{"formula": "pseudomorphic Zn/Nb(110)", "xc": "RPBE", "remark": "the same calculation in r2SCAN+rVV10 missed its lab check on wetting", "ΔE_f (ML 1) per atom vs. unstrained bulk metal, negative for wetting [eV]": -0.51, "film growth energy per atom for monolayer 2, referenced to the relaxed bulk metal [eV]": -0.01, "film growth energy per atom for monolayer 3, referenced to the relaxed bulk metal [eV]": 0.02, "Δγ for the first monolayer, bulk-metal reference [J/m^2]": -1.04, "adsorption energy per atom of the first monolayer, free-atom reference (positive = exothermic) [eV]": 1.25, "burial energy per atom of the first monolayer, below the substrate's top layer [eV]": 0.92}
{"formula": "gas-phase dissociative electron attachment e⁻ + WO(OMe)2 → W(OMe)2 + O⁻", "xc": "PBE0-D3(BJ)//ωB97X-D3(BJ)", "remark": "not checked against measurements; a ground state's spin is unsure", "thermochemical threshold E_th(0 K) [eV]": 5.96}
{"formula": "SiCl4/wurtzite ZnO(10-10) adsorption system, fluorinated surface with 11.9 fluorine atoms/nm²", "case": "coverage 0.75 per nm², intact", "xc": "r²SCAN+rVV10", "remark": "the surface is metastable, as it has a lower form; at best metastable, as a reacted form is lower in r2SCAN+rVV10", "net Bader charge of the adsorbate [e]": 0.04, "VL shift upon adsorption [eV]": -0.23}
{"formula": "ring → chain transition of a C6 cluster adsorbed on the aluminum-terminated (100) face of RuAl", "case": "chain-C6: a chain of bare carbon atoms, ring-C6: a ring of bare carbon atoms", "xc": "rev-vdW-DF2", "remark": "not checked against measurements", "reaction energy with each species adsorbed separately [eV]": -1.58}
{"formula": "amorphous mixed oxide of indium, gallium and zinc in the atomic proportions 1:1:4", "case": "Zn atom (neighbours O at 1.84, 1.88 and 1.90 Å; nearest metal Zn at 2.79 Å; 2.88 Å from the defect) at interstitial H (charge +1; as a hydroxyl; nearest metals Zn at 2.3 Å, Ga at 2.5 Å, Zn at 2.5 Å, In at 2.6 Å and Zn at 2.9 Å)", "xc": "LAK ΔSCF on r²SCAN geometries", "remark": "not checked against measurements; a learned potential made the glass; includes a lasting rearrangement of the glass; without the cell's charged background, about 0.2 eV higher per unit of positive charge", "Zn 2p chemical shift in binding energy, referenced to the average of all Zn sites in the defect-free film [eV]": 0.83}
{"formula": "(Zn, Hf) co-doped layered hexagonal AlN with 16.7% Zn and 16.7% Hf on the cation sites, layers held flat", "case": "stress-free, one quasi-random Al32Zn8Hf8N48 cell", "xc": "r²SCAN+rVV10", "effective coordination number around N": 4.4, "average length of bonds to N [Å]": 1.991}
{"formula": "Si-terminated NbSi2(10-12) with an adlayer of N atoms", "case": "1.53 nm² cell", "xc": "rev-vdW-DF2", "remark": "the surface itself rearranges", "electron work function at a surface coverage of 2.0 nm⁻² [eV]": 4.89, "q_Bader per adsorbate (average, 2.0 nm⁻²) [e]": -1.77, "electron work function at a surface coverage of 3.9 nm⁻² [eV]": 4.83, "q_Bader per adsorbate (average, 3.9 nm⁻²) [e]": -1.86, "electron work function at a surface coverage of 5.9 nm⁻² [eV]": 4.83, "q_Bader per adsorbate (average, 5.9 nm⁻²) [e]": -1.88}
{"formula": "Al(CH3CH(CH2)CH3)2(CH3) adsorbed on Al-terminated Al3Ti(110)", "xc": "rev-vdW-DF2", "remark": "some starts fell apart, so it may be short-lived", "nearest-neighbor distance from adsorbate Al to surface Al [Å]": 2.68, "nearest surface Ti distance from adsorbate Al [Å]": 3.24, "nearest surface Al distance from adsorbate C [Å]": 2.15, "longest Al–C bond in the adsorbed species [Å]": 2.28, "max. C-C bond length (adsorbate) [Å]": 1.54}
{"formula": "4H-SiC", "case": "arsenic–fluorine complex (As_Si–F_i), in its lowest form at each charge", "xc": "DD-r²SCAN", "remark": "the pair may not be bound; not checked against measurements", "relaxation volume in charge state +2 with the Fermi level at the valence band maximum [Å3]": 11.9, "relaxation volume for q = +2, E_F at the CBM [Å3]": 12.9, "dE_f/dε_∥ ((001) biaxial strain, tension positive, charge state +2, E_F = E_VBM) [meV/%]": -181, "minimum ∂E_form/∂ε over orientations, uniaxial tension along [100] with lateral relaxation, charge state +2, Fermi level at E_v [meV/%]": -73, "strain coefficient of the formation energy (tension positive) for uniaxial loading along [100] with free lateral relaxation, most positive over orientations, charge +2, Fermi level at E_V [meV/%]": -70}
{"formula": "Be–Na pair (neutral atoms, isolated)", "case": "lowest electronic state found, relative to the separate atoms", "xc": "scalar-relativistic PBE0", "remark": "not checked against measurements", "potential energy of interaction with the atoms 0.05 Å apart [eV]": 9150.9, "potential energy of interaction with the atoms 0.07 Å apart [eV]": 5874.5, "potential energy of interaction with the atoms 0.1 Å apart [eV]": 3533.4, "potential energy of interaction with the atoms 0.125 Å apart [eV]": 2494.8, "potential energy of interaction with the atoms 0.15 Å apart [eV]": 1837.0, "potential energy of interaction with the atoms 0.2 Å apart [eV]": 1088.6}
{"formula": "surface reaction RuOF4(ads) + Zn(ads) → RuOF3(ads) + ZnF(ads) on Ru(0001)", "xc": "optB88-vdW//rev-vdW-DF2", "remark": "this method puts whole depositions too far uphill", "reaction energy with each species adsorbed separately [eV]": -0.55}
{"formula": "gas-phase reaction SnH3(NiPr2) → SnH3(NHiPr) + propene", "xc": "r²SCAN-D4//PBE0-D3(BJ)", "remark": "not checked against measurements", "ΔH(298 K) of reaction [kJ/mol]": 61.2}
{"formula": "c-Si (Fd-3m) at a substitutional Al doping level of 7.7×10²⁰ cm⁻³ (atomic fraction 1.56%)", "case": "periodic array of neutral dopants, at the undoped r2SCAN lattice", "xc": "r2SCAN", "remark": "not checked against measurements", "calculated shift in band-gap energy when only the dopants' lattice strain is included [eV]": 0.007}
{"formula": "polar orthorhombic (Pca21) Hf0.5Zr0.5O2 with Gd on 12.5% of the cation sites and compensating vacancies on 3.12% of the O sites", "case": "(001) film at 0% biaxial strain, one quasi-random Hf14Zr14Gd4O62 cell", "xc": "r²SCAN+rVV10", "average volume per cation [Å3]": 34.42, "mean polar off-site displacement of the anion sublattice from fluorite [Å]": 0.240, "mean in-plane stress (tensile positive) [GPa]": 0.0}
{"formula": "the gas-phase dissociation Co(tBu-dad)⁻ → Co + tBu-dad⁻", "case": "tBu-dad: 1,4-di-tert-butyl-1,4-diazabutadiene", "xc": "ωB97M-V//ωB97X-D3(BJ)", "remark": "not checked against measurements; a ground state's spin is unsure", "dissociation energy (T = 0 K) [eV]": 2.73}
{"formula": "MgCl2(10-14)", "case": "reaction Mg(Me2amd)* + Cl* + H(Me2amd)(g) → Mg(Me2amd)2* + HCl(g) (Me2amd = N,N'-dimethylacetamidinate) at a top Mg atom (originally bonded to 5 Cl), 1.56 nm² cell", "xc": "RPBE//r²SCAN+rVV10", "remark": "not checked against measurements", "ΔE_uptake of the ligand [eV]": 1.21}
{"formula": "H-terminated Si(001)-(2×1)", "case": "reaction GeH2(g) + H* → GeH3* (insertion in a surface bond) at a surface Ge atom next to Si, 2.36 nm² cell", "xc": "rev-vdW-DF2//r²SCAN+rVV10", "remark": "not checked against measurements", "E_a (relative to the adsorbed state) [eV]": 0.16, "saddle-point energy relative to the separated reactants [eV]": -0.83, "reverse barrier [eV]": 1.29}
{"formula": "wurtzite AlN", "sg": "P6_3mc, hexagonal", "case": "calcium at the aluminum position (Ca_Al), charge -1, no free-carrier scattering, 1e20 defects/cm³, 300 K, relaxation-time approximation", "xc": "r²SCAN + T-matrix and Boltzmann transport", "remark": "this method missed its lab check on dopants that give free carriers; the defect's scattering is probably a little low", "ν at 50% cumulative κ_L [THz]": 3.3, "Λ_ph at 50% cumulative κ_ph [nm]": 340}
{"formula": "gaseous HfCl2(NH2)2⁻", "case": "doublet, anion of: diamidodichlorohafnium", "xc": "ωB97X-D3(BJ)", "Hf partial atomic charge (Hirshfeld) [e]": 0.35, "q_Hirshfeld per Cl atom [e]": -0.39, "Hirshfeld q(NH2) per ligand [e]": -0.28, "integrated spin density on the Hf atom (Hirshfeld partitioning)": 0.89, "per-atom Cl Hirshfeld spin population": 0.03, "sum of Hirshfeld atomic spin populations within each NH2 ligand": 0.03}
{"formula": "gas-phase reaction LaCp3 + NH3 → LaCp2(NH2) + CpH", "xc": "PBE0-D3(BJ)", "remark": "not checked against measurements", "ΔH(298 K) of reaction [kJ/mol]": 130.3, "ΔS(298 K, 1 bar) for the reaction [J/(mol K)]": 69}
{"formula": "amorphous InGaZnO4", "case": "In atom (bonded to 5 O; 3.65 Å from the defect) at an O vacancy (charge 0; the missing O was bonded to 1 In, 1 Ga and 2 Zn; nearest metals In at 1.7 Å, Zn at 1.9 Å, Zn at 2.1 Å, Ga at 2.6 Å and In at 3.3 Å)", "xc": "LAK on r²SCAN geometries", "remark": "such values missed their lab check, which had only other elements; a learned potential made the glass", "¹¹⁵In quadrupolar coupling constant C_Q [MHz]": 169}
{"formula": "initially bare Cu(100), after adsorbing 7.9 Br per nm²", "case": "removal of one surface atom as Cu(g), 1.01 nm² cell", "xc": "RPBE//r²SCAN+rVV10", "remark": "not checked against measurements; an upper bound", "lowest removal energy found among the sites, with any ligands supplied by the surface [eV]": 3.19}
{"formula": "CdTe", "sg": "F-43m", "case": "in tension along [110], other stresses relaxed", "xc": "r2SCAN", "Cd-Te bond length (most elongated bond of this type) under a tensile strain of 25% [Å]": 3.058, "Cd-Te bond length (most elongated bond of this type) under a tensile strain of 26.2% [Å]": 3.068, "Cd-Te bond length (most elongated bond of this type) under a tensile strain of 27.5% [Å]": 3.078}
{"formula": "gaseous Si(O)MeF", "case": "name: fluoro(methyl)oxosilicon", "xc": "binary-encounter-Bethe (BEB) theory on Hartree-Fock orbitals with an ωB97M-V threshold", "remark": "not checked against measurements", "Maxwellian electron-impact ionization rate coefficient at T_e = 2 eV [m³/s]": 1e-16, "Maxwellian electron-impact ionization rate coefficient at T_e = 3 eV [m³/s]": 9.9e-16, "Maxwellian electron-impact ionization rate coefficient at T_e = 5 eV [m³/s]": 7.5e-15, "Maxwellian electron-impact ionization rate coefficient at T_e = 10 eV [m³/s]": 4.5e-14}